Simulation summary

| crystal | theory | remark | result |
|---|---|---|---|
| In2Se3-up on HfSeS | HSE06 with r2SCAN's spin-orbit shift | - | calculated lower sheet's gap 1.41 eV; calculated upper sheet's gap 1.50 eV |
| bilayer with PtTeS on top of WSSe | HSE06 with r2SCAN's spin-orbit shift | unreliable, as it has next to no gap | calculated lower sheet's gap 1.90 eV; calculated upper sheet's gap 1.23 eV |
| bilayer with ZrSeS on top of MoTe2 | HSE06 with r2SCAN's spin-orbit shift | - | calculated lower sheet's gap 1.37 eV; calculated upper sheet's gap 1.38 eV |
| bilayer with ZrS2 on top of SiH | HSE06 with r2SCAN's spin-orbit shift | unreliable, as it has next to no gap | calculated lower sheet's gap 2.91 eV; calculated upper sheet's gap 1.98 eV |
| bilayer with HfSe2 on top of PtSeTe | HSE06 with r2SCAN's spin-orbit shift | unreliable, as it has next to no gap | calculated lower sheet's gap 1.13 eV; calculated upper sheet's gap 1.13 eV |
| bilayer with WSSe on top of MoTeS | HSE06 with r2SCAN's spin-orbit shift | - | calculated lower sheet's gap 1.49 eV; calculated upper sheet's gap 1.90 eV |
| bilayer with PbFI on top of SnS2 | HSE06 with r2SCAN's spin-orbit shift | - | calculated lower sheet's gap 2.46 eV; calculated upper sheet's gap 2.77 eV |
| bilayer with TiNBr on top of PtSe2 | HSE06 with r2SCAN's spin-orbit shift | - | calculated lower sheet's gap 1.74 eV; calculated upper sheet's gap 1.60 eV |
| bilayer with BiTeCl on top of TeO2 | HSE06 with r2SCAN's spin-orbit shift | - | calculated lower sheet's gap 3.67 eV |
| bilayer with SnSe2 on top of TeO2 | HSE06 with r2SCAN's spin-orbit shift | - | calculated lower sheet's gap 3.67 eV; calculated upper sheet's gap 1.45 eV |
| bilayer with WSSe on top of ZrS2 | HSE06 with r2SCAN's spin-orbit shift | - | calculated lower sheet's gap 1.98 eV; calculated upper sheet's gap 1.90 eV |
| bilayer with WTeS on top of MoSeTe | HSE06 with r2SCAN's spin-orbit shift | - | calculated lower sheet's gap 1.59 eV; calculated upper sheet's gap 1.65 eV |
| bilayer with GeI2 on top of MoO3 | HSE06 with r2SCAN's spin-orbit shift | unreliable, as it has next to no gap | calculated lower sheet's gap 3.04 eV; calculated upper sheet's gap 2.66 eV |
| bilayer with WS2 on top of MoTe2 | HSE06 with r2SCAN's spin-orbit shift | - | calculated lower sheet's gap 1.37 eV; calculated upper sheet's gap 2.04 eV |
| bilayer with PtTeS on top of HfSSe | HSE06 with r2SCAN's spin-orbit shift | - | calculated lower sheet's gap 1.41 eV; calculated upper sheet's gap 1.23 eV |
| SnS2 on WSSe | HSE06 with r2SCAN's spin-orbit shift | - | calculated lower sheet's gap 1.90 eV; calculated upper sheet's gap 2.46 eV |
| TiNBr on InSe | HSE06 with r2SCAN's spin-orbit shift | - | calculated lower sheet's gap 2.39 eV; calculated upper sheet's gap 1.60 eV |
| bilayer with SnS on top of GaS | HSE06 with r2SCAN's spin-orbit shift | - | calculated lower sheet's gap 3.30 eV; calculated upper sheet's gap 2.13 eV |
| MoSSe on PtTeS | HSE06 with r2SCAN's spin-orbit shift | - | calculated lower sheet's gap 1.23 eV; calculated upper sheet's gap 1.94 eV |
| bilayer with MoxW1−xTe2 (x = 0.25) on top of ZrSeS | HSE06 with r2SCAN's spin-orbit shift | unreliable, as it has next to no gap | calculated lower sheet's gap 1.38 eV; calculated upper sheet's gap 1.22 eV |
| bilayer with WTeS on top of MoxW1−xTe2 (x = 0.25) | HSE06 with r2SCAN's spin-orbit shift | - | calculated lower sheet's gap 1.22 eV; calculated upper sheet's gap 1.65 eV |
| bilayer with GaS on top of PdS2 | HSE06 with r2SCAN's spin-orbit shift | - | calculated lower sheet's gap 2.21 eV; calculated upper sheet's gap 3.30 eV |
| bilayer with PtTe2 on top of PdS2 | HSE06 with r2SCAN's spin-orbit shift | - | calculated lower sheet's gap 2.21 eV; calculated upper sheet's gap 0.646 eV |
| WTeS on Mo0.5W0.5Se2 | HSE06 with r2SCAN's spin-orbit shift | - | calculated lower sheet's gap 1.76 eV; calculated upper sheet's gap 1.65 eV |